DFT results

## PtTiNb2S8 (space group P3m1)
r²SCAN+D3(BJ) results
remark: without LO-TO splitting
highest-frequency Γ mode without LO–TO splitting: 401 cm-1

## β1-Cu₃Al (space group #225), +1.5% axial strain along [111] at fixed cross-section
BLYP results
remark: without LO-TO splitting
highest-frequency Γ mode without LO–TO splitting: 257 cm-1